PET-MAD-S 1.6 (machine-learned potential) gives a neutral Sb vacancy in skutterudite IrSb₃ (32-atom cell, Sb-rich) a formation energy E_f of 3.5 eV.